First-principles data

| Formula | Space group | Method | Result |
|---|---|---|---|
| Rb2ZnSnSe4 | I-42m, tetragonal | r²SCAN+rVV10 | nearest neighbours (Zn–Se) 2.52 Å; nearest neighbours (Sn–Se) 2.55 Å; nearest neighbours (Rb–Rb) 3.37 Å |
| Mg2Pt2In | C2/c, monoclinic | r2SCAN meta-GGA | width of hyperbolic range 0.00 eV; mean interband ε2 from 800 to 2500 nm 42 |
| Y3Sc | Cmcm, orthorhombic | r2SCAN meta-GGA | states at the Fermi level per eV per atom of its element (Y 4d) 0.78; states at the Fermi level per eV per atom of its element (Sc 3d) 0.79 |
| Na2YNpO6 | P21/c | r2SCAN meta-GGA | mean Bader charge (Na) 0.89 e; mean Bader charge (Y) 2.26 e; mean Bader charge (Np) 2.94 e; mean Bader charge (O) -1.16 e |
| C18H38N4O7 | C2, monoclinic | r²SCAN+rVV10 | electron mass (at 6° from c) 4.2 m_e; electron mass (along b) 14 m_e; electron mass (at 6° from the normal to the bc plane) 24 m_e |
| La2Ir4InSb3 | P-4m2, tetragonal | r2SCAN meta-GGA | nearest neighbours (Ir–Sb) 2.56 Å; nearest neighbours (Ir–In) 2.67 Å; nearest neighbours (La–Ir) 3.37 Å |
| Sc3Zn2Ga | P4/mmm, tetragonal | r2SCAN meta-GGA | plasma frequency 3.65 eV; rms Fermi velocity 3.53 ×10⁵ m/s; resistivity times mean free path 15.1 ×10⁻¹⁶ Ω m²; lowest plasma frequency 3.59 eV; highest plasma frequency 3.68 eV; resistivity times mean free path along best axis 14.4 ×10⁻¹⁶ Ω m² |
| CsPt(HF2)F4 | C2, monoclinic | r2SCAN meta-GGA | hole mass (at 20° from c) 11 m_e; hole mass (at 9° from [101]) 19 m_e; hole mass (along b) 27 m_e |
| Hf3NbFe2 | P4/mmm | r2SCAN meta-GGA | magnetic moment 0.0 μB/atom |
| Ca2Mg3Au2Ga | Cm, monoclinic | r2SCAN meta-GGA | absorption of a small sphere in water (400 to 700 nm) 19 μm²/μm³; absorption of a small sphere in water (700 to 1350 nm) 5.2 μm²/μm³ |
| Zr6BBi2 | P-62m, hexagonal | r2SCAN meta-GGA | absorption of a small sphere in water (400 to 700 nm) 13 μm²/μm³; absorption of a small sphere in water (700 to 1350 nm) 4.1 μm²/μm³ |
| Sn2Ge2O7 | P-1, triclinic | r²SCAN shifted to the HSE06 gap | onset of direct absorption at 1 per μm 3.30 eV; calculated onset above band gap 0.21 eV; onset of direct absorption at 10 per μm 3.86 eV; direct absorption at 589 nm 0.00 per μm; efficiency of an ideal solar cell 0.5 μm thick by direct absorption 2.4 % |